1. C7H8N4Se [P2_1]: r2SCAN+rVV10 reciprocal of the direction-averaged inverse hole effective mass 3.313 m₀
2. CdHgMgTe4Zn [Pmm2]: r²SCAN reciprocal of the direction-averaged inverse hole effective mass 0.243 m₀
3. Fe3CoPt4 [C2/m]: mBEEF (remark: doubtful: it includes the strain energy of another functional's geometry) ΔHf -0.39 eV per atom
4. C4CuIr [Cmmm]: HSE06 minimum optical phonon frequency ω_min at the Γ point (imaginary modes negative) 105.5 cm⁻¹
5. Co5Mo2Ni4W [Pmm2], external pressure of 4 GPa: TM calculated E_gap 0.00 eV
6. Bi3S2Se2 [C2/m]: PBEsol V/N 29.3 Å³ per atom
7. MoRu2 [C2/m], +3% uniaxial strain parallel to [100]: PBEsol density of states N(E) averaged over approximately EF ± 0.2 eV 0.840 states/eV per atom, E(ε) − E(0) 15.62 meV per atom, axial stress under uniaxial loading (tensile positive) 11.67 GPa
8. RbLaS2 [R-3m]: r²SCAN B0 40 GPa